{"formula": "indium antimonide (InSb)", "case": "Pt at an interstitial site", "xc": "r2SCAN+rVV10 with HSE06 band edges", "remark": "a lower state may be missing; a further charge may be stable; this method missed its lab check", "only stable charge state [e]": 0.00}